## α-cristobalite SiO2(101) with single silanols (one OH per surface Si) at 4.9 per nm², reaction O-Zr(C5H5)(NMe2)2* → O-ZrH(C5H5)(NMe2)* + MeN=CH2 (β-hydride elimination; following O-H* + ZrCp(NMe2)3 → O-Zr(C5H5)(NMe2)2* + HNMe2; the grafted Zr is bonded to one O of the surface), 1.63 nm² cell
ωB97M-V//r2SCAN+rVV10 results
remark: not checked against measurements
activation energy: 2.00 eV
E_a,rev (from adsorbed products): 0.34 eV
overall energy barrier including desorption (largest rise from any state to a later one): 2.30 eV